Crystal & Symmetry & experimental value & Functional & Result \\
\hline
orthorhombic PbCl2 & - & shear modulus = 10.24 GPa (orthorhombic, single crystal, 298 K, isotropic Hill average from single-crystal elastic constants, Brillouin scattering), Poisson's ratio = 0.342 (orthorhombic, single crystal, 298 K, isotropic Hill average from single-crystal elastic constants, Brillouin scattering), longitudinal speed of sound = 2.698 km/s (orthorhombic, single crystal, 298 K, isotropic Hill average from single-crystal elastic constants, Brillouin scattering), transverse speed of sound = 1.323 km/s (orthorhombic, 298 K, isotropic Hill average from single-crystal constants, Brillouin scattering elastic constants), Debye temperature = 148.7 K (orthorhombic, 298 K, from elastic constants, from Hill average velocities, Brillouin scattering elastic constants) & PET-OMAD-S (machine-learned potential) & polycrystalline shear modulus in the Voigt-Reuss-Hill approximation 9.40 GPa; aggregate Young's modulus Y (VRH) 25.08 GPa; VRH Poisson's ratio 0.335; vL (polycrystal) 2.509 km s⁻¹; speed of sound (shear waves, polycrystal) 1.251 km s⁻¹; θD from the mean sound velocity 141.7 K \\
AlRh7 & Fm-3m & - & PET-MAD-S 1.6 (machine-learned potential) & polycrystalline shear modulus in the Voigt-Reuss-Hill approximation 134.3 GPa; aggregate Young's modulus Y (VRH) 338.8 GPa; single-crystal elastic constant C11 365.2 GPa; single-crystal elastic constant C12 172.5 GPa; single-crystal elastic constant C44 167.7 GPa; VRH Poisson's ratio 0.262 \\
GaNiBa & P6_3/mmc & - & MACE-MPA-0 (machine-learned potential) & polycrystalline shear modulus in the Voigt-Reuss-Hill approximation 10.84 GPa; aggregate Young's modulus Y (VRH) 29.71 GPa; single-crystal elastic constant C11 59.81 GPa; single-crystal elastic constant C12 48.08 GPa; single-crystal elastic constant C13 22.03 GPa; single-crystal elastic constant C33 50.49 GPa \\
Ta2TiBaO8 & C2/m & - & SevenNet-l3i5+D3(BJ) (machine-learned potential) & polycrystalline shear modulus in the Voigt-Reuss-Hill approximation 25.22 GPa; aggregate Young's modulus Y (VRH) 62.09 GPa; VRH Poisson's ratio 0.231; vL (polycrystal) 3.587 km s⁻¹; speed of sound (shear waves, polycrystal) 2.122 km s⁻¹; θD from the mean sound velocity 273.9 K \\